DFT results

* Al<sub>2</sub>InP<sub>3</sub> (space group #119), +1% axial strain in the [001] direction: DFT (r2SCAN) strain energy 0.552 meV per atom, uniaxial stress (tension positive) 0.823 GPa
* α′-Ag<sub>3</sub>In (space group #221), shear strain of +5.4% between the [110] and [001] directions: hybrid DFT (HSE06) (remark: without LO-TO splitting) highest phonon wavenumber at q = 0 (without LO–TO splitting) 152 cm⁻¹